amorphous Ga-Zn oxide (Ga:Zn = 5:1), O atom (bonded to 3 Ga; 2.34 Å from the defect) at an O vacancy (charge +2; the missing O was bonded to 3 Ga and 1 Zn; nearest metals Ga at 2.1 Å, Ga at 2.3 Å, Ga at 2.8 Å, Zn at 2.9 Å and Ga at 3.1 Å) | HSE06 on r²SCAN geometries (remark: such values missed their lab check; a learned potential made the glass; includes a lasting rearrangement of the glass) | oxygen-17 quadrupolar coupling C_Q 5.98 MHz
amorphous InGaZnO4, O atom (bonded to 1 In, 1 Ga and 2 Zn; 2.62 Å from the defect) at interstitial H (charge -1; as H on metal; nearest metals Zn at 1.7 Å, Ga at 1.8 Å, Zn at 2.7 Å, Ga at 2.9 Å and Zn at 3.0 Å) | LAK on r²SCAN geometries (remark: such values missed their lab check; a learned potential made the glass; usually not the lowest form at this charge) | oxygen-17 quadrupolar coupling C_Q 2.32 MHz